Simulation summary

Q: What does r2SCAN+rVV10 give for the reaction AsH2C(CH3)3(g) → AsHC(CH3)3* + H* (dissociative adsorption; AsHC(CH3)3 goes to the Ge atom and H to the Sn atom) at the two atoms of one dimer (bare Ge and bare Sn) on otherwise hydrogen-covered germanium (001)-(2×1) surface (in-plane supercell area 2.56 nm²) (remark: this method missed its lab check on barriers)?
A: The barrier height referenced to the adsorbed state is 0.80 eV, the ΔE‡ measured from the infinitely separated reactants is -0.51 eV and the E$_{a}$,rev is 1.14 eV.

Q: What does PBE0-D3(BJ) on r2SCAN+rVV10 geometries give for the reaction Hf-O + H2S → Hf-SH + H-O of one molecule with one Hf-O bond in HfSiO$_{4}$ with an amorphous structure (at the bond with the lowest TS energy found) (remark: barely checked against measurements; a learned potential made the glass; probably about 0.2 eV too low, to judge by coupled cluster on molecules; the search is unsure in glasses with a metal; the attacked bond doesn't fully break; a higher saddle may lie on the way)?
A: The reaction barrier measured from the molecule's most stable state beside the bond is 0.74 eV.